compound  system  functional  remark  result
clean rhodium (111) surface  ordered monolayer of the thiol C18H38S (R-SH → RS* + ½ H2, R = octadecyl), grafting density 4.02 molecules/nm², 1 per simulation cell  optB88-vdW on rev-vdW-DF2 geometries  not checked against measurements  reaction energy per molecule relative to the uncoated surface and gas-phase molecules (negative = favorable) -4.07 eV
In-doped rutile TiO<sub>2</sub> with 1 In replacing Ti and 1 interstitial H per 8 formula units  most stable of the configurations tested, unstressed P1 structure, axes as in ideal rutile with a ≤ b  PBEsol  not checked against measurements; undoped rutile TiO2 comes out much too soft; includes local shifts around the defects  average polar displacement of Ti along a 0.071 Å; avg. Ti polar shift ∥ b 0.019 Å; polar displacement parallel to c averaged over titanium sites 0.014 Å; P<sub>ionic</sub> from formal oxidation states 12.8 μC/cm²
single-layer MoS<sub>2</sub> stacked on polar single-layer CuBiP<sub>2</sub>S<sub>6</sub>  2×2 on 1×1 cells, the polar layer strained to fit  r2SCAN+rVV10  not checked against measurements  biaxial lattice strain on CuBiP<sub>2</sub>S<sub>6</sub> 1.48 %; magnitude of the electrostatic potential step across a lone CuBiP2S6 layer on this lattice 0.278 V; biaxial lattice strain on MoS<sub>2</sub> 0.00 %
Cl-terminated Si(001)-(2×1)  band of the Si-Cl stretch of Cl bonded to Si (mixed with the Si-Si stretch of Si bonded to three Cl and Si; one mode per cell) at the reacting site after the step SiCl2(g) + Cl* → SiCl3* (at a surface Si atom), 2.4 nm² surface cell  r2SCAN+rVV10  not checked against measurements; this method's intensities are noisy on Si and Ge, and weak ones by twofold or more; the product may have lower forms  I<sub>IR</sub> per cell (E ⊥ surface) 5.1 km/mol